Relaxed structures from a DFT study of Ru(C6H6)(chd) adsorbed on Al/Ru-terminated RuAl(110)

They can include metastable forms and reference structures, such as a clean host or a free molecule. Learned potentials proposed many of the starting structures, and made any amorphous part.

A slab (Al56C12H14Ru57), relaxed in rev-vdW-DF2 with the first 56 atoms held:
139
Lattice="14.6617 0 0 -4.8872 12.0953 0 0 0 27.5" pbc="T T F"
Al 3.665 0 6
Al 10.996 0 6
Ru 1.222 0.864 6
Ru 8.553 0.864 6
Al 6.109 1.728 6
Al 13.44 1.728 6
Ru 3.665 2.592 6
Ru 10.996 2.592 6
Al 1.222 3.456 6
Al 8.553 3.456 6
Ru -1.222 4.32 6
Ru 6.109 4.32 6
Al 3.665 5.184 6
Al 10.996 5.184 6
Ru 1.222 6.048 6
Ru 8.553 6.048 6
Al -1.222 6.912 6
Al 6.109 6.912 6
Ru 3.665 7.776 6
Ru 10.996 7.776 6
Al 1.222 8.639 6
Al 8.553 8.639 6
Ru -1.222 9.503 6
Ru 6.109 9.503 6
Al -3.665 10.367 6
Al 3.665 10.367 6
Ru 1.222 11.231 6
Ru 8.553 11.231 6
Al 0 0 8.116
Al 7.331 0 8.116
Ru 4.887 0.864 8.116
Ru 12.218 0.864 8.116
Al 2.444 1.728 8.116
Al 9.774 1.728 8.116
Ru 0 2.592 8.116
Ru 7.331 2.592 8.116
Al 4.887 3.456 8.116
Al 12.218 3.456 8.116
Ru 2.444 4.32 8.116
Ru 9.774 4.32 8.116
Al 0 5.184 8.116
Al 7.331 5.184 8.116
Ru -2.444 6.048 8.116
Ru 4.887 6.048 8.116
Al 2.444 6.912 8.116
Al 9.774 6.912 8.116
Ru 0 7.776 8.116
Ru 7.331 7.776 8.116
Al -2.444 8.639 8.116
Al 4.887 8.639 8.116
Ru 2.444 9.503 8.116
Ru 9.774 9.503 8.116
Al 0 10.367 8.116
Al 7.331 10.367 8.116
Ru -2.444 11.231 8.116
Ru 4.887 11.231 8.116
Al 3.659 0.001 10.205
Al 10.993 -0.001 10.207
Ru 1.211 0.866 10.208
Ru 8.551 0.868 10.21
Al 6.104 1.726 10.195
Al 13.431 1.724 10.202
Ru 3.656 2.599 10.211
Ru 10.994 2.591 10.211
Al 1.231 3.462 10.233
Al 8.557 3.464 10.205
Ru -1.223 4.311 10.211
Ru 6.11 4.324 10.211
Al 10.994 5.183 10.211
Ru 1.223 6.033 10.21
Ru 8.55 6.059 10.21
Al -1.222 6.907 10.206
Al 6.094 6.902 10.234
Ru 3.678 7.776 10.207
Ru 10.998 7.775 10.212
Al 1.222 8.636 10.199
Al 8.562 8.646 10.204
Ru -1.222 9.503 10.211
Ru 6.119 9.501 10.21
Al -3.664 10.368 10.21
Al 3.67 10.371 10.206
Ru 1.221 11.231 10.21
Ru 8.552 11.233 10.212
Al 3.671 5.19 10.279
Ru 4.896 0.864 12.289
Ru 12.214 0.864 12.307
Al 2.432 1.721 12.307
Al 9.777 1.731 12.34
Ru -0.028 2.576 12.293
Ru 7.33 2.578 12.286
Al 4.889 3.46 12.273
Al 12.203 3.462 12.341
Ru 9.762 4.322 12.31
Al -0.012 5.182 12.323
Al 7.328 5.19 12.311
Ru -2.445 6.051 12.307
Al 2.429 6.929 12.253
Al 9.781 6.91 12.344
Ru -0.005 7.78 12.296
Ru 7.352 7.788 12.292
Al -2.444 8.642 12.341
Al 4.895 8.656 12.315
Ru 2.441 9.506 12.293
Ru 9.78 9.505 12.31
Al -0.002 10.367 12.338
Al 7.335 10.371 12.341
Ru -2.442 11.235 12.307
Ru 4.891 11.235 12.308
Al 2.45 12.086 12.336
Al 9.774 12.088 12.343
Ru 2.429 4.313 12.431
Ru 4.883 6.071 12.463
C 2.599 4.321 14.826
C 4.286 6.192 14.757
C 5.34 5.219 14.937
C 2.913 5.735 14.91
H 2.102 6.468 14.94
H 4.508 7.242 14.948
H 1.58 3.991 15.036
C 3.685 3.386 15.054
C 5.04 3.82 15.119
H 6.356 5.571 15.116
H 3.449 2.329 15.193
H 5.848 3.102 15.268
Ru 3.872 4.911 16.648
H 5.851 6.287 18.12
H 2.299 3.121 18.156
C 3.075 3.871 18.347
H 1.598 5.553 18.269
C 5.018 5.605 18.327
H 3.513 7.264 18.255
C 2.642 5.244 18.368
C 3.704 6.194 18.358
H 4.56 2.433 18.922
H 6.285 3.974 18.91
C 5.35 4.444 19.249
C 4.201 3.418 19.259
H 3.811 3.269 20.284
H 5.548 4.826 20.268

A slab (Al56C12H14Ru57), relaxed in rev-vdW-DF2 with the first 56 atoms held:
139
Lattice="14.6617 0 0 -4.8872 12.0953 0 0 0 27.5" pbc="T T F"
Al 3.665 0 6
Al 10.996 0 6
Ru 1.222 0.864 6
Ru 8.553 0.864 6
Al 6.109 1.728 6
Al 13.44 1.728 6
Ru 3.665 2.592 6
Ru 10.996 2.592 6
Al 1.222 3.456 6
Al 8.553 3.456 6
Ru -1.222 4.32 6
Ru 6.109 4.32 6
Al 3.665 5.184 6
Al 10.996 5.184 6
Ru 1.222 6.048 6
Ru 8.553 6.048 6
Al -1.222 6.912 6
Al 6.109 6.912 6
Ru 3.665 7.776 6
Ru 10.996 7.776 6
Al 1.222 8.639 6
Al 8.553 8.639 6
Ru -1.222 9.503 6
Ru 6.109 9.503 6
Al -3.665 10.367 6
Al 3.665 10.367 6
Ru 1.222 11.231 6
Ru 8.553 11.231 6
Al 0 0 8.116
Al 7.331 0 8.116
Ru 4.887 0.864 8.116
Ru 12.218 0.864 8.116
Al 2.444 1.728 8.116
Al 9.774 1.728 8.116
Ru 0 2.592 8.116
Ru 7.331 2.592 8.116
Al 4.887 3.456 8.116
Al 12.218 3.456 8.116
Ru 2.444 4.32 8.116
Ru 9.774 4.32 8.116
Al 0 5.184 8.116
Al 7.331 5.184 8.116
Ru -2.444 6.048 8.116
Ru 4.887 6.048 8.116
Al 2.444 6.912 8.116
Al 9.774 6.912 8.116
Ru 0 7.776 8.116
Ru 7.331 7.776 8.116
Al -2.444 8.639 8.116
Al 4.887 8.639 8.116
Ru 2.444 9.503 8.116
Ru 9.774 9.503 8.116
Al 0 10.367 8.116
Al 7.331 10.367 8.116
Ru -2.444 11.231 8.116
Ru 4.887 11.231 8.116
Ru 1.224 0.865 10.211
Ru 8.565 0.865 10.21
Al 6.11 1.726 10.199
Al 13.45 1.737 10.204
Ru 3.666 2.589 10.21
Ru 11.005 2.587 10.212
Al 1.225 3.458 10.211
Al 8.558 3.459 10.207
Ru -1.221 4.322 10.211
Ru 6.107 4.321 10.21
Al 3.657 5.181 10.204
Al 10.995 5.183 10.208
Ru 1.21 6.051 10.208
Ru 8.553 6.051 10.211
Al -1.233 6.908 10.202
Al 6.11 6.912 10.194
Ru 3.66 7.779 10.213
Ru 10.993 7.777 10.21
Al 8.554 8.648 10.205
Al 1.233 8.651 10.232
Ru -1.221 9.495 10.211
Ru 6.104 9.509 10.209
Al -3.666 10.369 10.212
Ru 1.219 11.22 10.208
Ru 8.553 11.244 10.208
Al -1.225 12.088 10.204
Al 6.093 12.085 10.234
Al 3.662 10.37 10.296
Al 0.012 -0.001 12.345
Al 7.316 0.016 12.253
Ru 4.879 0.859 12.293
Ru 12.245 0.872 12.286
Al 2.442 1.734 12.342
Al 9.787 1.73 12.329
Ru 0.007 2.594 12.31
Ru 7.33 2.589 12.295
Al 4.884 3.439 12.34
Al 12.227 3.455 12.342
Ru 2.448 4.331 12.307
Ru 9.784 4.318 12.307
Al 0.003 5.176 12.347
Al 7.35 5.165 12.338
Ru 4.912 6.026 12.285
Ru 12.217 6.043 12.309
Al 2.44 6.914 12.305
Al 9.786 6.913 12.34
Ru -0.021 7.754 12.287
Ru 7.34 7.751 12.288
Al -2.454 8.642 12.339
Al 4.896 8.626 12.261
Ru 9.765 9.506 12.307
Al -0.008 10.351 12.323
Al 7.329 10.37 12.299
Ru -2.44 11.236 12.309
Ru 2.437 9.51 12.488
Ru 4.883 11.236 12.485
C 2.801 10.309 14.628
C 2.961 8.871 14.724
C 5.326 10.601 14.745
C 3.996 11.175 14.661
H 8.741 0.129 14.918
H 1.847 10.76 14.901
H 2.105 8.258 15.009
C 4.294 8.327 14.962
C 5.445 9.172 14.985
H 6.166 11.241 15.014
H 4.408 7.249 15.109
H 6.439 8.732 15.118
Ru 4.071 9.803 16.533
H 8.205 0.149 17.861
H 3.645 7.476 18.053
C 3.396 11.178 18.1
C 3.575 8.56 18.203
H 1.275 10.869 18.213
H 1.433 8.564 18.34
C 4.811 9.254 18.44
C 4.706 10.679 18.379
H 5.596 11.313 18.414
H 5.777 8.756 18.546
C 2.287 9.039 18.847
C 2.176 10.574 18.773
H 2.061 11.007 19.785
H 2.25 8.691 19.897

A slab (Al56C12H14Ru57), relaxed in rev-vdW-DF2 with the first 56 atoms held:
139
Lattice="14.6617 0 0 -4.8872 12.0953 0 0 0 27.5" pbc="T T F"
Al 3.665 0 6
Al 10.996 0 6
Ru 1.222 0.864 6
Ru 8.553 0.864 6
Al 6.109 1.728 6
Al 13.44 1.728 6
Ru 3.665 2.592 6
Ru 10.996 2.592 6
Al 1.222 3.456 6
Al 8.553 3.456 6
Ru -1.222 4.32 6
Ru 6.109 4.32 6
Al 3.665 5.184 6
Al 10.996 5.184 6
Ru 1.222 6.048 6
Ru 8.553 6.048 6
Al -1.222 6.912 6
Al 6.109 6.912 6
Ru 3.665 7.776 6
Ru 10.996 7.776 6
Al 1.222 8.639 6
Al 8.553 8.639 6
Ru -1.222 9.503 6
Ru 6.109 9.503 6
Al -3.665 10.367 6
Al 3.665 10.367 6
Ru 1.222 11.231 6
Ru 8.553 11.231 6
Al 0 0 8.116
Al 7.331 0 8.116
Ru 4.887 0.864 8.116
Ru 12.218 0.864 8.116
Al 2.444 1.728 8.116
Al 9.774 1.728 8.116
Ru 0 2.592 8.116
Ru 7.331 2.592 8.116
Al 4.887 3.456 8.116
Al 12.218 3.456 8.116
Ru 2.444 4.32 8.116
Ru 9.774 4.32 8.116
Al 0 5.184 8.116
Al 7.331 5.184 8.116
Ru -2.444 6.048 8.116
Ru 4.887 6.048 8.116
Al 2.444 6.912 8.116
Al 9.774 6.912 8.116
Ru 0 7.776 8.116
Ru 7.331 7.776 8.116
Al -2.444 8.639 8.116
Al 4.887 8.639 8.116
Ru 2.444 9.503 8.116
Ru 9.774 9.503 8.116
Al 0 10.367 8.116
Al 7.331 10.367 8.116
Ru -2.444 11.231 8.116
Ru 4.887 11.231 8.116
Ru 1.227 0.856 10.212
Ru 8.551 0.873 10.211
Al 6.094 1.716 10.235
Al 13.439 1.718 10.204
Ru 3.672 2.585 10.211
Ru 11 2.59 10.211
Al 1.224 3.455 10.195
Al 8.565 3.46 10.202
Ru -1.22 4.315 10.21
Ru 6.121 4.315 10.209
Al 3.672 5.183 10.204
Al 10.999 5.183 10.209
Ru 1.223 6.047 10.21
Ru 8.553 6.046 10.211
Al -1.227 6.906 10.207
Al 6.108 6.909 10.211
Ru 3.666 7.776 10.21
Ru 10.988 7.779 10.211
Al 1.223 8.64 10.197
Al 8.544 8.632 10.204
Ru -1.232 9.499 10.207
Ru 6.108 9.502 10.211
Al -3.649 10.376 10.232
Al 3.67 10.373 10.205
Ru 1.225 11.243 10.208
Ru 8.554 11.219 10.21
Al 6.11 12.094 10.211
Al -1.221 12.091 10.294
Al 0.013 10.351 12.244
Al 7.34 0.01 12.323
Ru 12.228 0.862 12.307
Al 2.437 1.736 12.273
Al 9.786 1.725 12.34
Ru -0.009 2.613 12.286
Ru 7.354 2.611 12.286
Al 4.89 3.453 12.309
Al 12.209 3.455 12.341
Ru 2.427 4.329 12.29
Ru 9.777 4.324 12.309
Al -0.013 5.197 12.338
Al 7.33 5.192 12.345
Ru 4.885 6.038 12.307
Ru 12.213 6.048 12.308
Al 2.449 6.917 12.339
Al 9.77 6.912 12.342
Ru 0.005 7.776 12.292
Ru 7.326 7.773 12.309
Al -2.454 8.633 12.322
Al 4.89 8.634 12.341
Ru 2.45 9.502 12.291
Ru 9.752 9.496 12.287
Al 7.322 10.369 12.346
Ru 4.886 11.227 12.308
Al -4.885 12.094 12.312
Ru 4.895 0.863 12.481
Ru -2.442 11.222 12.484
C -1.491 11.191 14.615
C -0.277 12.03 14.653
C 4.51 1.375 14.786
H -1.376 10.132 14.847
C -2.791 11.816 14.764
H 0.672 11.539 14.865
H 5.401 1.95 15.039
H -3.648 11.2 15.038
C 2.033 1.147 15.057
C 3.209 1.952 15.069
H 1.057 1.605 15.241
H 3.129 3.03 15.239
Ru 3.401 0.376 16.559
H 0.608 10.877 17.718
C -0.362 11.289 18.019
H -1.345 9.381 18.068
H 1.12 0.653 18.184
C 2.123 0.219 18.27
H -3.462 10.286 18.291
C 4.503 0.575 18.384
H 5.398 1.201 18.425
C 3.196 1.14 18.527
H 3.051 2.207 18.705
C -1.31 10.299 18.674
C -2.72 10.902 18.824
H -0.906 9.999 19.659
H -3.036 10.911 19.884

A slab (Al56C12H14Ru57), relaxed in rev-vdW-DF2 with the first 56 atoms held:
139
Lattice="14.6617 0 0 -4.8872 12.0953 0 0 0 27.5" pbc="T T F"
Al 3.665 0 6
Al 10.996 0 6
Ru 1.222 0.864 6
Ru 8.553 0.864 6
Al 6.109 1.728 6
Al 13.44 1.728 6
Ru 3.665 2.592 6
Ru 10.996 2.592 6
Al 1.222 3.456 6
Al 8.553 3.456 6
Ru -1.222 4.32 6
Ru 6.109 4.32 6
Al 3.665 5.184 6
Al 10.996 5.184 6
Ru 1.222 6.048 6
Ru 8.553 6.048 6
Al -1.222 6.912 6
Al 6.109 6.912 6
Ru 3.665 7.776 6
Ru 10.996 7.776 6
Al 1.222 8.639 6
Al 8.553 8.639 6
Ru -1.222 9.503 6
Ru 6.109 9.503 6
Al -3.665 10.367 6
Al 3.665 10.367 6
Ru 1.222 11.231 6
Ru 8.553 11.231 6
Al 0 0 8.116
Al 7.331 0 8.116
Ru 4.887 0.864 8.116
Ru 12.218 0.864 8.116
Al 2.444 1.728 8.116
Al 9.774 1.728 8.116
Ru 0 2.592 8.116
Ru 7.331 2.592 8.116
Al 4.887 3.456 8.116
Al 12.218 3.456 8.116
Ru 2.444 4.32 8.116
Ru 9.774 4.32 8.116
Al 0 5.184 8.116
Al 7.331 5.184 8.116
Ru -2.444 6.048 8.116
Ru 4.887 6.048 8.116
Al 2.444 6.912 8.116
Al 9.774 6.912 8.116
Ru 0 7.776 8.116
Ru 7.331 7.776 8.116
Al -2.444 8.639 8.116
Al 4.887 8.639 8.116
Ru 2.444 9.503 8.116
Ru 9.774 9.503 8.116
Al 0 10.367 8.116
Al 7.331 10.367 8.116
Ru -2.444 11.231 8.116
Ru 4.887 11.231 8.116
Al 11.006 0.008 10.204
Ru 1.221 0.864 10.211
Ru 8.563 0.861 10.21
Al 6.115 1.734 10.206
Al 13.441 1.728 10.21
Ru 3.665 2.591 10.209
Ru 10.996 2.594 10.211
Al 1.216 3.457 10.205
Al 8.549 3.455 10.208
Ru -1.233 4.321 10.208
Ru 6.107 4.325 10.211
Al 3.66 5.182 10.195
Al 10.987 5.18 10.202
Ru 8.551 6.047 10.211
Ru 1.212 6.057 10.21
Al -1.212 6.919 10.234
Al 6.113 6.921 10.205
Ru 3.665 7.78 10.21
Ru 10.996 7.767 10.212
Al 8.551 8.639 10.211
Ru -1.221 9.49 10.21
Ru 6.107 9.516 10.21
Al -3.665 10.363 10.206
Al 3.648 10.357 10.235
Ru 1.232 11.235 10.208
Ru 8.555 11.23 10.212
Al -1.223 12.092 10.198
Al 1.228 8.647 10.286
Al 0.002 0 12.342
Al 7.343 0.011 12.315
Ru 4.885 0.864 12.29
Ru 12.226 0.864 12.31
Al 2.441 1.726 12.338
Al 9.78 1.729 12.341
Ru 0.001 2.593 12.306
Ru 7.335 2.593 12.309
Al 4.895 3.443 12.336
Al 12.218 3.447 12.343
Ru 2.455 4.317 12.29
Ru 9.771 4.317 12.307
Al -0.009 5.173 12.307
Al 7.336 5.185 12.341
Ru 4.889 6.029 12.286
Ru 12.191 6.029 12.292
Al 2.448 6.913 12.271
Al 9.761 6.915 12.341
Ru 7.321 7.776 12.31
Al -2.451 8.633 12.325
Al 4.887 8.642 12.308
Ru 9.777 9.504 12.307
Al -0.008 10.378 12.253
Al 7.341 10.364 12.345
Ru -2.444 11.233 12.296
Ru 4.912 11.241 12.289
Ru -0.012 7.76 12.437
Ru 2.444 9.522 12.482
C 1.669 9.68 14.697
C 0.256 7.593 14.819
C 2.86 8.863 14.84
C 0.37 9.038 14.871
H -0.529 9.653 14.944
H 1.74 10.747 14.908
C 1.466 6.817 15.033
H -0.703 7.129 15.057
C 2.748 7.431 15.055
H 3.809 9.35 15.061
H 1.38 5.737 15.176
H 3.65 6.83 15.191
Ru 1.482 8.356 16.606
H 3.388 9.881 18.023
H 0.102 6.445 18.151
H 0.985 10.673 18.236
C 0.82 7.255 18.324
H -0.787 8.812 18.297
C 2.618 9.136 18.252
C 1.262 9.62 18.326
C 0.281 8.589 18.363
H 2.436 5.94 18.841
H 4.029 7.615 18.801
C 2.007 6.889 19.198
C 3.067 8.006 19.164
H 1.661 6.702 20.232
H 3.258 8.402 20.178
